- InSbTe3 (Pnma): HSE06+D3 magnetization M 0.00 μB per atom
- Ba₂Ni₂Cu intermetallic (Cm): r²SCAN ΔE_f 0.00 eV per atom
- LiCa₅BiS₂F₁₀(001) surface (I4mm): r²SCAN+rVV10 γ_surf 0.27 J/m2
- Cu₃HfTa₃O₁₁ (copper hafnium tantalum oxide) (Cc): r²SCAN+U shear modulus μ 47 GPa, elastic modulus 130 GPa
- Mg₂PbN (magnesium lead nitride) (P6₃/mmc): r²SCAN density 6.37 g/cm^3, decomposition energy ΔE_d (compound minus competing phases) 52 meV atom⁻¹, energy of cohesion 3.31 eV per atom, DOS at the Fermi level 0.31 per eV per atom
- LuTaB4 (P6/mmm): r²SCAN v_F (rms) 7.75 10⁵ m/s
- zircon-type TaBO₄, temperature: 300: HSE lattice thermal conductivity along the most conductive direction at 300 K from the Boltzmann transport equation with HSE06 55.58 W/(m K), κ_L,avg (300 K, isotopically pure, BTE, HSE06) 48.55 W/(m K), relative contribution of four-phonon processes to the scattering of heat-carrying modes at 300 K, from the Boltzmann transport equation with HSE06 2.6 %, κ-weighted median phonon MFP (HSE06, BTE, 300 K) 194.9 nm, lattice contribution to the a-axis thermal conductivity at 300 K (HSE06 + BTE) 44.77 W/(m K), HSE06 phonon thermal conductivity in the b direction at 300 K from Boltzmann transport theory 44.77 W/(m K)
- Be₂SiC₂ (P4₂/nmc): r²SCAN bulk modulus B_0 199 GPa
- BaMg3Al2Si2O10F2 (C2): HSE magnetization M 0.00 μB per atom
- YCuZnAs₂ (yttrium copper zinc arsenide) (P3m1), temperature: 300: r²SCAN lattice thermal conductivity along [001] at 300 K obtained by solving the BTE with r2SCAN force constants 1.55 W/(m K)
- Ge4MoO11 (P-1), (100) surface: r²SCAN γ_surf 0.43 J/m2
- BaLa2In2O7 (P42/mnm): r²SCAN density 6.85 g/cm^3, decomposition energy ΔE_d (compound minus competing phases) -6 meV atom⁻¹, energy of cohesion 5.70 eV per atom
- Ag₂NOF₇ (P1): r²SCAN+rVV10 bulk modulus B_0 30 GPa
- BiScTeO₆ (P3̄1c): r²SCAN computed band gap 2.63 eV
- K₆Ta₃Nb₃O₁₂(BO₃)₄ (P6̄2m): r²SCAN shear modulus μ 55 GPa, elastic modulus 146 GPa
- Po2Te (C2): optB86b-vdW ΔE_f -0.01 eV per atom
- VB2O5 (C2): r²SCAN+U largest local moment 0.72 μ_B, magnetisation μ_0M 0.00 T, energy change from FM to the most stable non-FM ordering -16.5 meV per magnetic atom
- ottemannite Sn₂S₃(103) surface (Pnma): r²SCAN+rVV10 γ_surf 0.28 J/m2
- BaMg₄SnBi₂ intermetallic (R3̄m), temperature: 300: Boltzmann equation in r²SCAN mean κ_lat at T = 300 K obtained by solving the phonon Boltzmann equation with r2SCAN force constants 4.74 W/(m K), lowest directional κ_L at 300 K (r2SCAN, phonon BTE) 3.80 W/(m K), anisotropy factor κ_lat(max)/κ_lat(min) at T = 300 K from the BTE with the r2SCAN meta-GGA 1.37, mean relative phonon linewidth at 300 K (BTE, r2SCAN) 0.99 %, proportion of κ_L due to wave-like phonon tunnelling at 300 K (Boltzmann equation, r2SCAN) 2.04 %
- V2CH (R-3m), (10-14) surface: r²SCAN γ_surf 2.31 J/m2
- NaInSn3Ge2 (C2): r²SCAN ΔE_f -0.06 eV per atom
- BaCuScTe3 (Cmcm): r²SCAN magnetization M 0.00 μB per atom
- WMoTe₂S₂ (Pmma): r²SCAN+rVV10 average volume per atom 21.9 Å3/atom
- Y₂N (yttrium nitride) (R3̄m): r²SCAN phonon-limited resistivity along the most conductive direction at 300 K 34.97 μΩ-cm
- ScAlO₃ (scandium aluminum oxide) (P6₃cm): r²SCAN shear modulus μ 112 GPa, elastic modulus 284 GPa [lab value: ScAlO3 (perovskite, Pnma): shear modulus = 140 GPa (isotropic aggregate)]
- Ti₃Nb₃W₂O₁₆ (titanium niobium tungsten oxide) (P1̄): optB86b-vdW ΔE_f -2.70 eV per atom
- ErLuTe₂ (erbium lutetium telluride) (R3̄m): GGA-PBEsol density 9.28 g/cm^3, decomposition energy ΔE_d (compound minus competing phases) 41 meV atom⁻¹, DOS at the Fermi level 0.56 per eV per atom
- Nb₈AuIn intermetallic (Cmmm): r²SCAN bulk modulus B_0 171 GPa
- Ti₃C₂Cl (P3̄m1): GGA-PBEsol density 4.66 g/cm^3, decomposition energy ΔE_d (compound minus competing phases) 100 meV atom⁻¹, DOS at the Fermi level 0.61 per eV per atom
- YB2C (Pbam): r²SCAN shear modulus μ 148 GPa, elastic modulus 350 GPa
- FeMo₃S₄ (iron molybdenum sulfide) (P1̄): r²SCAN density 5.77 g/cm^3, decomposition energy ΔE_d (compound minus competing phases) 24 meV atom⁻¹, energy of cohesion 4.87 eV per atom
- Mg14GeO13 (R-3m): r²SCAN average volume per atom 9.9 Å3/atom